Calculated properties

The reaction OctPO3H2* → OctPO3H2 at a full inhibitor layer of octylphosphonic acid (bound by OctPO3H2 + OH* → PC8H17O3* + H* + H2O; 5.0 per nm²) on amorphous HfO2 with 6.7×10¹⁴ OH/cm² (simulation cell cross-section 1.19 nm²) was studied in ωB97M-V//r²SCAN+rVV10 (remark: r2SCAN+rVV10 missed its lab check on layers' densities and losses; one patch of a glass that a learned potential made), where its reaction energy to the separated products equals 2.71 eV.